{"compound": "BaCu2P4", "space_group": "I4/mmm", "method": "MACE-MPA-0 (machine-learned potential)", "average volume per atom [Å3/atom]": 20.0}
{"compound": "Ca2Rh3Zn", "space_group": "R-3m", "method": "r²SCAN", "average volume per atom [Å3/atom]": 17.6}
{"compound": "BaCaCd2Ag2", "space_group": "P-3m1", "method": "PET-OMAD-S (machine-learned potential)", "c44 [GPa]": 11.86, "Poisson's ratio (Hill)": 0.320, "aggregate compressional wave velocity V_P [km/s]": 2.909, "v_t (polycrystal) [km/s]": 1.496, "Θ_D (elastic) [K]": 166.3}
{"compound": "SrInGe", "space_group": "C2/m", "method": "mBEEF", "D(E) averaged from about 0.2 eV below to about 0.2 eV above E_F [states/eV per atom]": 0.198}
{"compound": "Ta2TiNb3", "space_group": "R-3m", "system": "lattice fixed to that of Ta2Nb3V", "method": "PBEsol", "softest optical mode frequency at q = 0 (negative if unstable) [cm^-1]": 127.7}
{"compound": "Bi6WO12", "space_group": "R-3", "system": "strained +4.5% in shear between [1-100] and [11-20]", "method": "B1WC", "theoretical minimum vertical band gap [eV]": 3.639}
{"compound": "Rb2LiIrCl6", "space_group": "I4/m", "method": "PET-MAD-S 1.6 (machine-learned potential)", "remark": "doubtful", "average volume per atom [Å3/atom]": 24.3}
{"compound": "Ti2GaC", "space_group": "R3m", "method": "PBEsol", "c13 [GPa]": 66.74, "c33 [GPa]": 284.0, "c44 [GPa]": 100.1, "Poisson's ratio (Hill)": 0.200, "aggregate compressional wave velocity V_P [km/s]": 7.340, "v_t (polycrystal) [km/s]": 4.493}
{"compound": "AgCd2GaSe4", "space_group": "I-42m", "method": "OFR2", "m_e* [m0]": 0.07}
{"compound": "orthorhombic MgSiN2", "space_group": "Pna21", "system": "+1.6% biaxial strain in the (001) plane", "method": "PET-OMAD-S (machine-learned potential)", "average volume per atom [Å3/atom]": 10.9}
{"compound": "AcHgO6I", "space_group": "P312", "system": "+3% biaxial strain parallel to (0001)", "method": "MACE-MPA-0 (machine-learned potential)", "E_strained − E_unstrained [meV per atom]": 14.83, "mean biaxial stress (tension positive) [GPa]": 4.839}
{"compound": "Mg2TeSe", "space_group": "Pmc21", "method": "MS2", "theoretical bandgap [eV]": 2.86}